Task: estimate the HSE06+D3 result for C6Al2Cl10N2S4 (#2) (at 0.5 GPa).
Answer: calculated minimum direct band gap 1.505 eV and harmonic mean of the directional hole effective masses 3.322 mₑ

Q: What does HSE06 hybrid DFT give for In2TiS3 (#11) (with the lattice vectors of In2TiSe3)?
A: The calculated minimum direct band gap is 0.521 eV.

Task: estimate the HSE06 hybrid DFT result for In5BSb6 (#21).
Answer: calculated minimum direct band gap 0.269 eV

Q: What does HSE06@PBE give for Tl2SnCl6 (#225) (biaxially strained by +0.75% in the (001) plane)?
A: The calculated minimum direct band gap is 3.649 eV.

Q: What does HSE06 hybrid DFT give for Fr2Sb3 (Fmmm) (on the lattice of Fr2Bi3)?
A: The calculated minimum direct band gap is 0.234 eV.

Q: What does LMBJ give for cubic CaZrO3 (#221)?
A: The calculated minimum direct band gap is 4.824 eV.

Task: estimate the HSE06 hybrid DFT result for CaZn2O3 (#71) (at 15 GPa).
Answer: calculated minimum direct band gap 4.028 eV

Q: What does LDA (VWN) give for MgCdSn2O4 (#25)?
A: The calculated minimum direct band gap is 0.430 eV.